monoclinic S4Sc3 (space group C2/m) by r²SCAN → resistivity times mean free path along worst axis 151 ×10⁻¹⁶ Ω m²
Ca2Ge3O8 (space group C2/m) by GW (G0W0@r2SCAN) → theoretical least direct gap 6.23 eV, quasiparticle weight at valence top 0.79, quasiparticle weight at conduction bottom 0.85, theoretical band gap with spin-orbit coupling 5.89 eV, theoretical least direct gap with spin-orbit coupling 6.23 eV
MnTaS4 (space group C2/m) by r2SCAN+rVV10 → interband ε2 (3 eV) 7.6, interband ε2 (5 eV) 6.3
monoclinic iron(III) niobate (space group P2/c) by r2SCAN+U → energy above hull 0.0 meV/atom, density 5.38 g/cm³
orthorhombic CaCrF7Sr (space group Pnma) by r2SCAN+U shifted to the HSE06 gap → refractive index at long wavelengths 1.47, electronic permittivity 2.17, refractive index at 589 nm 1.48, birefringence at long wavelengths 0.022, birefringence at 589 nm 0.023, Abbe number 84
olivine-type Mg2Se4Si by HSE → theoretical least direct gap 3.07 eV, theoretical band gap with spin-orbit coupling 3.07 eV
Mg2RhIr (space group Fm-3m) by r²SCAN → theoretical band gap with spin-orbit coupling 0.00 eV
In5Ga6 (space group C2/m) by r²SCAN → states at the Fermi level per eV per atom of its element (In 5s) 0.11, states at the Fermi level per eV per atom of its element (In 5p) 0.26, states at the Fermi level per eV per atom of its element (Ga 4s) 0.089, states at the Fermi level per eV per atom of its element (Ga 4p) 0.32
tetragonal InLu2Pd2 (space group P4/mbm) by r²SCAN → reflectance (450 nm) 50 %, reflectance (550 nm) 52 %, reflectance (633 nm) 57 %, reflectance (650 nm) 59 %
monoclinic AsC3Sc6 (space group P21/m) by r²SCAN → volume 15.9 Å³ per atom
monoclinic Bi2Cu3O8 (space group P21/c) by r2SCAN+U → states at the Fermi level 0.34 per eV per atom
Ti2Co2Ga (space group P4/mbm) by r²SCAN → electrons per atom (filled shells, Ti 3d) 2.9, band centre from the Fermi level (filled shells, Ti 3d) -2.07 eV, electrons per atom (filled shells, Co 3d) 7.9, band centre from the Fermi level (filled shells, Co 3d) -1.99 eV, electrons per atom (filled shells, Ga 4s) 1.2, band centre from the Fermi level (filled shells, Ga 4s) -6.98 eV